First-principles data

Crystal; Functional; Hirshfeld charge on Rh in the product [e]
gas-phase oxidative addition Rh(EtCp)(CO) + Si2H6 → Rh(EtCp)(SiH3)2(CO); ωB97X-D3(BJ); 0.22
oxidative addition reaction RhCl(CO)₂ + NH₃ → RhH(NH₂)Cl(CO)₂ in the gas phase; ωB97X-D3(BJ); 0.37